Simulation summary

When the (10-10) face of ordered Sn0.25Si0.25Ge0.5 (#186) (H-terminated 10.7 Å slab) is calculated with GGA-PBEsol, the distance between the film's outermost nuclei other than H is 9.613 Å and the shortest distance between two atoms other than H is 2.409 Å. When the (001) face of Si (H-terminated 14.9 Å slab) is calculated with GGA-PBEsol, the distance between the film's outermost nuclei other than H is 13.52 Å and the shortest distance between two atoms other than H is 2.338 Å. We ran GGA-PBEsol on the (110) face of BC8 Sn (H-terminated 5.6 Å slab) and found that its distance between the film's outermost nuclei other than H is 5.446 Å and its shortest distance between two atoms other than H is 2.779 Å. When the (001) face of Ge (H-terminated 15.6 Å slab) is calculated with GGA-PBEsol, the distance between the film's outermost nuclei other than H is 14.11 Å and the shortest distance between two atoms other than H is 2.442 Å. When the (001) surface of SnGe (Pmma) (18.8 Å film, hydrogen-capped) is calculated with GGA-PBE, the distance between the film's outermost nuclei other than H is 16.88 Å and the shortest distance between two atoms other than H is 2.577 Å. When the (100) face of GeSiSn (#12) (H-terminated 18.7 Å slab) is calculated with GGA-PBEsol, the distance between the film's outermost nuclei other than H is 16.37 Å and the shortest distance between two atoms other than H is 2.391 Å. When the (100) surface of SnSi2Ge3 (I-4m2) (4.1 Å film, hydrogen-capped) is calculated with GGA-PBE, the distance between the film's outermost nuclei other than H is 2.147 Å and the shortest distance between two atoms other than H is 2.395 Å. When the (10-10) face of ordered Ge0.75Si0.25 (#186) (H-terminated 6.9 Å slab) is calculated with GGA-PBEsol, the distance between the film's outermost nuclei other than H is 5.672 Å and the shortest distance between two atoms other than H is 2.393 Å.